DFT results

With r2SCAN+U, we obtain for AgCu(SO4)2 in R-3 a ⟨V_Bader⟩(Ag) of 18.9 Å^3, a ⟨V_Bader⟩(Cu) of 7.7 Å^3, a ⟨V_Bader⟩(S) of 3.4 Å^3 and a ⟨V_Bader⟩(O) of 12.9 Å^3.
Calculations on C18H16ClN3O2 in P-1 with r2SCAN+rVV10 yield a ⟨V_Bader⟩(C) of 9.6 Å^3, a ⟨V_Bader⟩(H) of 6.5 Å^3, a ⟨V_Bader⟩(O) of 15.7 Å^3, a ⟨V_Bader⟩(N) of 14.0 Å^3 and a ⟨V_Bader⟩(Cl) of 31.4 Å^3.
With r2SCAN meta-GGA, we obtain for orthorhombic TaPd₂Au in Pmmm, #47 a ⟨V_Bader⟩(Ta) of 13.7 Å^3, a ⟨V_Bader⟩(Pd) of 16.1 Å^3 and a ⟨V_Bader⟩(Au) of 18.0 Å^3.
With r2SCAN meta-GGA, we obtain for orthorhombic NbCuGa in Amm2, #38 a ⟨V_Bader⟩(Nb) of 15.9 Å^3, a ⟨V_Bader⟩(Cu) of 13.1 Å^3 and a ⟨V_Bader⟩(Ga) of 14.1 Å^3.
Calculations on cubic ScHfFe₄ in F-43m, #216 with r2SCAN meta-GGA yield a ⟨V_Bader⟩(Sc) of 10.6 Å^3, a ⟨V_Bader⟩(Hf) of 15.3 Å^3 and a ⟨V_Bader⟩(Fe) of 15.2 Å^3.
With r2SCAN meta-GGA, we obtain for hexagonal BaAu₂Al in P6₃/mmc, #194 a ⟨V_Bader⟩(Ba) of 29.0 Å^3, a ⟨V_Bader⟩(Au) of 30.9 Å^3 and a ⟨V_Bader⟩(Al) of 12.3 Å^3.
With r2SCAN meta-GGA, we obtain for tetragonal Ca₃HfPd₄ in P4/mmm, #123 a ⟨V_Bader⟩(Ca) of 13.7 Å^3, a ⟨V_Bader⟩(Hf) of 14.2 Å^3 and a ⟨V_Bader⟩(Pd) of 27.8 Å^3.
Calculations on cubic MgHfNiPt in F-43m, #216 with r2SCAN meta-GGA yield a ⟨V_Bader⟩(Mg) of 5.2 Å^3, a ⟨V_Bader⟩(Hf) of 13.3 Å^3, a ⟨V_Bader⟩(Ni) of 17.7 Å^3 and a ⟨V_Bader⟩(Pt) of 27.4 Å^3.
With r2SCAN+rVV10, we obtain for alpha-MnTe in P63/mmc a ⟨V_Bader⟩(Mn) of 13.5 Å^3 and a ⟨V_Bader⟩(Te) of 34.6 Å^3.
With r2SCAN meta-GGA, we obtain for orthorhombic Zr₁₁Ir₄Zn₉ in Cmmm, #65 a ⟨V_Bader⟩(Zr) of 15.8 Å^3, a ⟨V_Bader⟩(Ir) of 23.9 Å^3 and a ⟨V_Bader⟩(Zn) of 19.5 Å^3.
Calculations on rhombohedral CaMnIn₄Se₈ in R3m, #160 with r2SCAN+rVV10 yield a ⟨V_Bader⟩(Ca) of 15.4 Å^3, a ⟨V_Bader⟩(Mn) of 12.6 Å^3, a ⟨V_Bader⟩(In) of 18.6 Å^3 and a ⟨V_Bader⟩(Se) of 34.1 Å^3.
With r2SCAN meta-GGA, we obtain for La3MgAg4 in P4/mmm a ⟨V_Bader⟩(Mg) of 9.4 Å^3, a ⟨V_Bader⟩(La) of 24.1 Å^3 and a ⟨V_Bader⟩(Ag) of 30.6 Å^3.
Calculations on tetragonal SrRhBN in P4/nmm, #129 with r2SCAN meta-GGA yield a ⟨V_Bader⟩(Sr) of 16.6 Å^3, a ⟨V_Bader⟩(Rh) of 17.2 Å^3, a ⟨V_Bader⟩(B) of 5.5 Å^3 and a ⟨V_Bader⟩(N) of 17.6 Å^3.
Calculations on rhombohedral MgIn₂TiO₆ in R3, #146 with r2SCAN meta-GGA yield a ⟨V_Bader⟩(Mg) of 4.7 Å^3, a ⟨V_Bader⟩(In) of 11.9 Å^3, a ⟨V_Bader⟩(Ti) of 6.9 Å^3 and a ⟨V_Bader⟩(O) of 13.1 Å^3.
Calculations on hexagonal Pt₉Cu₃B₅ in P-62m, #189 with r2SCAN meta-GGA yield a ⟨V_Bader⟩(Pt) of 16.3 Å^3, a ⟨V_Bader⟩(Cu) of 10.5 Å^3 and a ⟨V_Bader⟩(B) of 6.2 Å^3.
With r2SCAN+rVV10, we obtain for La4SnGeTe2 in P2/m a ⟨V_Bader⟩(La) of 24.8 Å^3, a ⟨V_Bader⟩(Sn) of 43.8 Å^3, a ⟨V_Bader⟩(Ge) of 39.1 Å^3 and a ⟨V_Bader⟩(Te) of 44.2 Å^3.